Sn substituting for Nb in SrAlNbO5 (C2/c, No. 15) (1 in every 4 substituted) was studied in r²SCAN, where its length of lattice vector a equals 6.878 angstrom, its b equals 9.169 angstrom, its c equals 7.474 angstrom, its avg. dopant–NN distance (6 neighbors) equals 2.050 angstrom and its relative change in volume per atom equals 1.046 %.

Sn substituting for Au in purple plague (AuAl2) (Fm-3m) (12.5% Sn) was studied in r²SCAN, where its length of lattice vector a equals 6.059 angstrom, its avg. dopant–NN distance (8 neighbors) equals 2.810 angstrom and its relative change in volume per atom equals 2.454 %.

Within PBEsol, Ir substituting for Rh in RhCo2 (Fd-3m, No. 227) (1 in every 8 substituted) is found to have a length of lattice vector a of 6.560 angstrom, an avg. dopant–NN distance (16 neighbors) of 2.747 angstrom and a relative change in volume per atom of 0.036 %.

Au substituting for Cu (next to 2 Cu and 10 Pd) in Pd5Cu3 (Cmmm, No. 65) (1 in every 12 substituted) was studied in r²SCAN, where its length of lattice vector a equals 7.496 angstrom, its b equals 7.740 angstrom, its c equals 3.839 angstrom, its avg. dopant–NN distance (12 neighbors) equals 2.749 angstrom and its relative change in volume per atom equals 1.401 %.

Within PBEsol, Co4Pt3Pd2Ni (P4/mmm, No. 123) is found to have a length of lattice vector a of 2.654 angstrom, a c of 18.24 angstrom, a ρ of 14.12 g/cm^3, an average nearest-neighbor distance ⟨dNN⟩ of 2.608 angstrom and a minimum nearest-neighbour distance of 2.592 angstrom.

Within r²SCAN, RaB2SnO6 (R-3) is found to have a length of lattice vector a of 5.085 angstrom and a c of 17.93 angstrom.

Within r²SCAN, Co substituting for Fe in MnFeGe (Pmmn, No. 59) (1 in every 8 substituted) is found to have a length of lattice vector a of 3.120 angstrom, a b of 3.904 angstrom, a c of 6.582 angstrom, an avg. dopant–NN distance (10 neighbors) of 2.542 angstrom and a relative change in volume per atom of -0.086 %.

Within HSE06, Pb substituting for Ti in LN-type zinc metatitanate (1 in every 8 substituted) is found to have a length of lattice vector a of 5.122 angstrom, a c of 13.85 angstrom, an avg. dopant–NN distance (3 neighbors) of 2.082 angstrom and a relative change in volume per atom of 2.543 %.

Within r²SCAN, BaInTeO6 (P312, No. 149) is found to have a length of lattice vector a of 5.474 angstrom, a c of 5.655 angstrom, a ρ of 5.383 g/cm^3, an average nearest-neighbor distance ⟨dNN⟩ of 2.040 angstrom and a minimum nearest-neighbour distance of 1.929 angstrom.

CaRh2GaGe (I4mm) was studied in r²SCAN, where its length of lattice vector a equals 4.190 angstrom, its c equals 10.24 angstrom, its ρ equals 7.170 g/cm^3, its average nearest-neighbor distance ⟨dNN⟩ equals 2.591 angstrom and its minimum nearest-neighbour distance equals 2.419 angstrom.

Within r²SCAN, Cl substituting for S (site 1 of 3) in Ba2CdS3 (Pnma, No. 62) (1 in every 24 substituted) is found to have a length of lattice vector a of 8.966 angstrom, a b of 4.410 angstrom, a c of 17.37 angstrom, an avg. dopant–NN distance (2 neighbors) of 2.758 angstrom and a relative change in volume per atom of 0.702 %.

Within PBEsol, Co substituting for vanadium in rutile vanadium dioxide (P4_2/mnm, No. 136) (12.5% Co doping) is found to have a length of lattice vector a of 4.515 angstrom, a c of 2.783 angstrom, an avg. dopant–NN distance (6 neighbors) of 1.900 angstrom and a relative change in volume per atom of -1.604 %.